First-principles data

* Tl2SbF7 (#2): r2SCAN energy of formation -2.36 eV/atom
* GaAsO4 (#63): G0W0 with spin-orbit coupling calculated band gap 4.95 eV
* Ti6GaC3 (#11): r2SCAN energy of formation -0.73 eV/atom
* GeSi2O6(101) slab (#15): r2SCAN ionization energy 8.38 eV
* Fe5Al3B2 (P4/mbm), (110) surface: r2SCAN adsorption energy of H by r2SCAN -0.75 eV, adsorption energy of CO by r2SCAN -1.98 eV, adsorption energy of H less that of CO by r2SCAN 1.22 eV
* Mg8Hg22BeRhSe32 (#1): r2SCAN+rVV10 volume 27.6 Å³/atom
* Pd2Cu (#139): r2SCAN net moment 0.00 μB/atom
* Ti6Sn2H (#139), non-spin-polarized: r2SCAN density 6.07 g/cm³, cohesive energy 4.48 eV/atom, states at Fermi level 1.301 per eV per atom
* K2Ba5Mg3H18 (#166): r2SCAN bulk modulus 32 GPa
* Sn2O3 (#29): HSE06 calculated band gap 2.34 eV
* Ti21N23 (#123): r2SCAN volume 9.7 Å³/atom
* KBaFeS4 (#62): r2SCAN+rVV10 net moment 0.43 μB/atom
* BiCuBr4(001) slab (#2): the study of adsorption in HSE06 (starting from r2SCAN's structures) adsorption energy of CO by HSE06 -0.50 eV
* Ta4InB4 (Immm): r2SCAN calculated band gap 0.00 eV
* ScIn7O12 (#146): HSE06 calculated band gap 3.21 eV
* CrSCl (#59): r2SCAN+rVV10 bulk modulus 37 GPa